{"formula": "ordered AlSb₀.₇₅As₀.₂₅", "sg": "P-43m, #215", "case": "N at an interstitial site, chemically ordered alloy", "xc": "DD-RSH-CAM", "d_NN(N–Al) at q = +1 [angstrom]": 1.84, "d_NN(N–Al) at q = 0 [angstrom]": 1.82, "d_NN(N–Al) at q = -1 [angstrom]": 1.79, "d_NN(N–Al) at q = -3 [angstrom]": 1.90}